At the PBE+U level, Cr2CdAs2O10 in Fddd, orthorhombic shows a volume of 12 Å³/atom.

According to DFT-PBEsol, MoSSe in P-6m2, hexagonal (P-6m2 atomic arrangement with 5% mixed pairs) (remark: doubtful: it includes the strain energy of another functional's geometry) has an energy relative to the P-6m2 order with 30% unlike pairs of -1.208 meV/atom.